Calculated properties

Cs3TlBr4 (space group I41/amd) by r²SCAN+rVV10 -> net magnetic moment μ 0.00 μB per atom
trigonal As2Mg2Zn (space group P3m1) by HSE06 -> net magnetic moment μ 0.00 μB per atom
cubic CsLiMoO4 by r²SCANh -> net magnetic moment μ 0.00 μB per atom
K2S3O10 (space group C2) by PBE -> net magnetic moment μ 0.00 μB per atom
tetragonal CsH (space group I4/mcm) by r2SCAN -> net magnetic moment μ 0.00 μB per atom
rhombohedral Lu2Ni3Zn14 (space group R-3m) by r2SCAN -> net magnetic moment μ 0.00 μB per atom
rhombohedral B3Cu2S4 (space group R3m) by PBE -> net magnetic moment μ 0.00 μB per atom
Mn2OCl4 (space group P-1) by r2SCAN -> net magnetic moment μ 0.00 μB per atom
hexagonal I2Mg (space group P6_3mc) by r²SCAN+rVV10 -> net magnetic moment μ 0.00 μB per atom
Be3Al2Si6O18 (space group P6/mcc) by r2SCAN -> net magnetic moment μ 0.00 μB per atom
rock salt HRb by r²SCAN+rVV10 -> net magnetic moment μ 0.00 μB per atom
triclinic LiMnO5V (space group P-1) by r²SCAN+U -> net magnetic moment μ 0.00 μB per atom
orthorhombic CsORb (space group Pnma) by r2SCAN -> net magnetic moment μ 0.00 μB per atom
monoclinic CrH2MnO4 (space group Cc) by r²SCAN+U -> net magnetic moment μ 0.12 μB per atom
MnFeP2 (space group Pmc21) by r2SCAN -> net magnetic moment μ 0.00 μB per atom
cubic Cl6Cs2Ni (space group Fm-3m) by r²SCAN+rVV10 -> net magnetic moment μ 0.00 μB per atom
RbBa2CuC6 (space group P-6m2) by HSE06 -> net magnetic moment μ 0.00 μB per atom
Ba13Ni2In4 (space group Immm) by r2SCAN -> net magnetic moment μ 0.29 μB per atom
orthorhombic Au2Gd2Mn (space group Immm) by r2SCAN -> net magnetic moment μ 2.28 μB per atom
cubic GeMn3Pt (space group P2_13) by r2SCAN -> net magnetic moment μ 2.40 μB per atom
FeCr2O4 (space group Cmcm) by r²SCAN+U -> net magnetic moment μ 0.00 μB per atom; vs measured: FeCr2O4 (spinel, Fd-3m): saturation moment per atom = 0.11 μB
rhombohedral Au3K3Sb2 (space group R-3m) by HSEsol -> net magnetic moment μ 0.00 μB per atom
Cu2MnO4 (space group P21212) by r2SCAN -> net magnetic moment μ 0.14 μB per atom
tetragonal Al2ZnZr (space group P4/mmm) by r2SCAN -> net magnetic moment μ 0.00 μB per atom